Calculated properties

Within EV93, the (100) face of Ir2Rh (space group I4/mmm) (film thickness 5.4 Å) is found to have a work function of 4.34 eV.